According to r2SCAN, N5Y6 (No. 12) has a mean Bader effective charge Q_B of Y of 1.79 e and a mean Bader effective charge Q_B of N of -2.01 e.